First-principles data

Co₉SiTa₂ (P-3m1), (10-11) facet / r²SCAN / surface energy σ 2.5 J m⁻²
Fr3RbPt2BiSb3 (Pm), (100) surface / r²SCAN+rVV10 / surface energy σ 0.3 J m⁻²
Ag₄Au₄F₃₂K₅Tb (P4), (121) facet / r²SCAN (remark: may be polar) / surface energy σ 0.3 J m⁻²
WFe2 (P63/mmc), (10-10) surface / r²SCAN / surface energy σ 3.0 J m⁻²
AlCCoMn₂ (P4/mmm), (110) facet / r²SCAN / surface energy σ 2.1 J m⁻²
BaReO3 (C2/m), (201) surface / r²SCAN / surface energy σ 0.6 J m⁻²
C₅Mo₂Ta₄ (R-3m), (01-18) facet / r²SCAN / surface energy σ 2.1 J m⁻²
Th2COTe (P3m1), (11-20) surface / r²SCAN+rVV10 / surface energy σ 1.2 J m⁻²
LiB2C5N (Imm2), (010) surface / r²SCAN / surface energy σ 0.3 J m⁻²
ZnGaAlAs2S (P3m1), (11-20) surface / r²SCAN / surface energy σ 0.7 J m⁻²
TiU (Pmma), (100) facet / PBEsol / surface energy σ 2.3 J m⁻²
BaO₃Ta (Pm-3m), (100) facet / PBEsol / surface energy σ 1.3 J m⁻²